Computed values

We ran PBEsol on Si: silicon with 2 C and 1 H added, and 2 Si removed, in charge state +1, structure f7a988 and found that its energy from the start is -2.36 eV.